At the HSE06 level, HfIn2MgN4 [P2/m] shows an effective mass of electrons of 0.28 mₑ.
At the PBEsol level, MnMgSe2 [P-4m2] shows a ν_H of 0.380, a speed of sound (longitudinal, polycrystalline) of 4.255 km/s, an isotropic aggregate V_S of 1.874 km/s and a Θ_D (elastic) of 214.6 K.